Simulation summary

Calculations on single Cd atom on freestanding pristine monolayer 1T-TiS₂ (TS for passing through the sheet) with r2SCAN+rVV10 yield an energy cost of deforming the sheet of 4.15 eV.
With r2SCAN+rVV10, we obtain for Zr/1H-MoTe₂ free-standing monolayer with one Te2 double vacancy, both Te atoms of a column removed (one Zr atom) (TS for passing through the sheet) an energy cost of deforming the sheet of 2.50 eV.
Calculations on single Cs atom on freestanding 1H-phase MoSe₂ monolayer with both Se atoms removed from each of two neighbouring columns (TS for passing through the sheet) with r2SCAN+rVV10 yield an energy cost of deforming the sheet of 1.31 eV.
With r2SCAN+rVV10, we obtain for single Co atom on freestanding 1H-phase MoSe₂ monolayer with both Se atoms removed from each of two neighbouring columns (TS for passing through the sheet) (remark: the path didn't fully converge) an energy cost of deforming the sheet of 0.82 eV.
Calculations on Nb single atom + V_Te(top) in free-standing 1H-MoTe₂ monolayer (TS for passing through the sheet) with r2SCAN+rVV10 (remark: the top is a crossing of two electronic states) yield an energy cost of deforming the sheet of 1.03 eV.